DFT results

an O vacancy with added S near the interface of amorphous ZrO2 on amorphous Al2O3, 0.1 Å into the amorphous Al2O3 from interface 1 by r2SCAN (remark: one site in one model; the passivant doesn't stay bonded at the defect; includes a wider rearrangement of the stack; an unsure charge correction; the same calculation in HSE06 missed its lab check) -> transition level above valence band of amorphous ZrO2 (+6/+2) 1.17 eV